First-principles data

## solid Zr(C16H29Si)(C7H7) (C16H29Si has SMILES Cc1c(C(C)C)c(C(C)C)c(C)[c-]1[Si](C)(C)C, C7H7 has SMILES C1=CC=C[CH-]C=C1), molecular crystal, space group Cmce, 4 formula units per primitive cell
rev-vdW-DF2 results
mean bond length ⟨d(Zr–C)⟩: 2.419 angstrom
smallest intermolecular C–H separation: 2.71 angstrom
shortest intermolecular hydrogen–hydrogen contact distance: 2.19 angstrom
shortest intermolecular carbon–carbon contact distance: 3.49 angstrom